Simulation summary

At the PET-MAD, on structures that it relaxed and DFT didn't level, the (01-1) surface of Ni3Pt2 (P-1) (remark: on (01−1), C next to Ni, O to Ni and Pt) shows a dissociative adsorption energy of CO with fragments on neighboring sites, relaxed and evaluated with a machine-learned potential of -0.17 eV.